DFT results

clean W(110), HfCl4 adsorbed on a full inhibitor layer of benzenethiol (bound by PhSH → C6H5S* + ½ H2; 2.0 per nm²), less one molecule per cell,, supercell area 1.48 nm², p_gas = 10 Pa by transition-state theory on r2SCAN+rVV10 (remark: not checked against measurements; with estimated vibrations) => log10 of the equilibrium fractional coverage by the intact molecule at 250 °C, ignoring reactions 0.0
aminated m-HfO2(001) slab carrying bridge-bonded NH2 (3.8 nm⁻²) and bridge-bonded OH (3.8 nm⁻²), tricarbonyl(trimethylenemethane)ruthenium adsorbed, supercell area 1.06 nm², p_gas = 10 Pa by transition-state theory on HSE06-D3(BJ)//r2SCAN+rVV10 (remark: not checked against measurements; a lower, reacted state exists; the slab has a lower form) => log10 of the equilibrium fractional coverage by the intact molecule at 250 °C, ignoring reactions -7.1
amorphous MoO3, OH coverage 4.1 nm⁻² (native MoOx model), bis(ethylcyclopentadienyl)ruthenium adsorbed on a full inhibitor layer of butylphosphonic acid (bound by BuPO3H2 + OH* → PC4H10O3* + H2O; 3.4 per nm²), supercell area 1.46 nm², p_gas = 10 Pa by transition-state theory on HSE06-D3(BJ)//r2SCAN+rVV10 (remark: not checked against measurements; one patch of a glass that a learned potential made; with estimated vibrations) => log10 of the equilibrium fractional coverage by the intact molecule at 250 °C, ignoring reactions -10.2
bare TiN(100), Mo(CO)6 adsorbed on a full inhibitor layer of 1-octanethiol (bound by OctSH → C8H17S* + ½ H2; 5.6 per nm²), 1.78 nm² cell, gas at 10 Pa by transition-state theory on r2SCAN+rVV10 (remark: not checked against measurements; with estimated vibrations) => log10 of the equilibrium fractional coverage by the intact molecule at 250 °C, ignoring reactions -10.3
clean Cu(111), H2O adsorbed on a full inhibitor layer of 1,3-dimethylimidazol-2-ylidene (bound by IMe → C5H7N2* + ½ H2; 3.4 per nm²), supercell area 1.48 nm², p_gas = 10 Pa by transition-state theory on rev-vdW-DF2//r2SCAN+rVV10 (remark: r2SCAN+rVV10 missed its lab check on layers' densities and losses) => log10 of the equilibrium fractional coverage by the intact molecule at 250 °C, ignoring reactions -7.1
rutile SnO2(110) bearing 4.7 on-top (terminal) OH and 4.7 bridging OH per square nanometre, Mo(CO)6 adsorbed, supercell area 1.29 nm², p_gas = 10 Pa by transition-state theory on r2SCAN+rVV10 (remark: not checked against measurements; sensitive to the slab's thickness) => log10 of the equilibrium fractional coverage by the intact molecule at 250 °C, ignoring reactions -9.2
bare Mo(110), Mo(CO)6 adsorbed on a full inhibitor layer of (dimethylamino)dimethyl(octyl)silane (bound by SiMe2(nOct)(NMe2) → SiC12H28N* + ½ H2; 2.6 per nm²), 1.54 nm² cell, gas at 10 Pa by transition-state theory on r2SCAN+rVV10 (remark: not checked against measurements; with estimated vibrations) => log10 of the equilibrium fractional coverage by the intact molecule at 250 °C, ignoring reactions -8.1
bare Co(0001), bis(cyclopentadienyl)cobalt adsorbed on a full inhibitor layer of butanethiol (bound by BuSH → C4H9S* + ½ H2; 6.1 per nm²), 1.47 nm² cell, gas at 10 Pa by transition-state theory on optB88-vdW//r2SCAN+rVV10 (remark: not checked against measurements; its electronic state is in doubt; with estimated vibrations) => log10 of the equilibrium fractional coverage by the intact molecule at 250 °C, ignoring reactions -8.7
bare NiSi(010) surface, indexed in Pnma with b as the shortest axis, MoO2Cl2 adsorbed on a full inhibitor layer of butanethiol (bound by BuSH → C4H9S* + H*; 4.4 per nm²), less one molecule per cell,, supercell area 1.13 nm², p_gas = 10 Pa by transition-state theory on rev-vdW-DF2//r2SCAN+rVV10 (remark: not checked against measurements; it binds more strongly between the inhibitors; the reference layer relaxed to a lower form; the slab has a lower form; with estimated vibrations) => log10 of the equilibrium fractional coverage by the intact molecule at 400 °C, ignoring reactions -9.0
F-terminated amorphous Al2O3 (7.2 F nm⁻²), (1-ethyl-1,4-cyclohexadiene)(ethylbenzene)ruthenium adsorbed, supercell area 1.11 nm², p_gas = 10 Pa by transition-state theory on ωB97M-V//r2SCAN+rVV10 (remark: not checked against measurements; one patch of a glass that a learned potential made; the slab has a lower form) => log10 of the equilibrium fractional coverage by the intact molecule at 250 °C, ignoring reactions -1.3
clean CoSi2(111) terminated by a Si-Co-Si trilayer, Mo(CO)6 adsorbed, supercell area 1.10 nm², p_gas = 10 Pa by transition-state theory on rev-vdW-DF2//r2SCAN+rVV10 (remark: not checked against measurements; a lower, reacted state exists; includes a rearrangement of the surface; the adsorbed molecule has a nearly broken bond) => log10 of the equilibrium fractional coverage by the intact molecule at 250 °C, ignoring reactions -12.5
hydroxylated m-ZrO2(-111), bridging OH coverage 4.5 nm⁻², HfCl4 adsorbed on a full inhibitor layer of acetic acid (bound by AcOH + OH* → C2H3O2* + H2O; 4.5 per nm²), less one molecule per cell,, supercell area 1.33 nm², p_gas = 10 Pa by transition-state theory on rev-vdW-DF2//r2SCAN+rVV10 (remark: not checked against measurements; with estimated vibrations) => log10 of the equilibrium fractional coverage by the intact molecule at 250 °C, ignoring reactions 0.0